[rVV10] Nb₂TiPtS₈ (P3m1), neutral interstitial oxygen atom, 36-atom simulation cell, with respect to the elemental phases: energy of formation = -0.54 eV
[DFT (PBEsol)] Al₂ZnSeTe₃ (P1), neutral zinc-site vacancy, 35-atom simulation cell, with respect to the elemental phases: energy of formation = 2.23 eV
[DFT (r2SCAN)] MgAgF4 (P21/c), neutral H interstitial, 24-atom cell, from the pure elements (remark: doubtful: it includes the strain energy of another functional's geometry): energy of formation = -1.63 eV
[SCAN+rVV10] Sn₂Mg₅ (C2/c), neutral magnesium-site vacancy (11-fold site), magnesium-rich, 28 atoms/cell (remark: doubtful: it includes the strain energy of another functional's geometry): energy of formation = 0.50 eV